At the SevenNet-0 (machine-learned potential) level, PbTe2 in #140 (+4.5% shear strain between [110] and [001]) shows a softest optical mode frequency at q = 0 (negative if unstable) of -29.88 cm⁻¹.
According to HSE06, CdAg2GeS4 in #121 (-2% uniaxial strain along [100]) (remark: without LO-TO splitting) has an ω_max(Γ) of 384 cm⁻¹.
At the rVV10 level, Hf4S2Se5Te in P3m1 shows a volume per atom of 25.6 A^3/atom.
According to PBEsol, Ca2La4CoNi3 in Cm has a volume per atom of 25.1 A^3/atom.
At the r2SCAN+D3(BJ) level, ScSb2Se2S2Br in #12 (+2% uniaxial strain along [010], other dimensions held) shows an E(ε) − E(0) of 3.180 meV atom⁻¹ and a uniaxial stress (+ tensile, − compressive) of 2.001 GPa.
According to LDA+U, LaHBr2 in P63/mmc has a calculated minimum direct band gap of 3.388 eV.
According to LDA, Pb4S2SeTe in #99 has a calculated bandgap energy of 0.20 eV.
At the r²SCAN level, BaNaSeF in #129 (on the lattice of NaBaTeF) shows a softest optical mode frequency at q = 0 (negative if unstable) of 25.67 cm⁻¹, an average ε_∞ of 3.660, a direction-averaged n(0) of 1.913 and a n_e − n_o of -0.082.